First-principles data

## GdPS (Pnma), (101) facet, Gd termination above Gd and S
r²SCAN results
E − E_VBM of occupied surface states: 0.15 eV
direction-averaged surface stress (tensile positive): 0.8 N/m

## AlV₃O₉ (C2/c), (100) facet, a half layer of Al termination above O
r²SCAN results
E − E_VBM of occupied surface states: 0.24 eV
direction-averaged surface stress (tensile positive): -0.5 N/m

## KPdPS4 (P42/mnm), (102) surface, ending in half a plane of P over S
r2SCAN+rVV10 results
E − E_VBM of occupied surface states: 0.80 eV
offset of the empty surface band minimum below the bulk CBM: 0.67 eV
direction-averaged surface stress (tensile positive): 0.3 N/m

## LiDyP₄O₁₂ (C2/c), (001) facet, O termination above 2 O
r²SCAN results
remark: 4f levels left out
E − E_VBM of occupied surface states: 0.26 eV
offset of the empty surface band minimum below the bulk CBM: 0.34 eV
direction-averaged surface stress (tensile positive): -0.2 N/m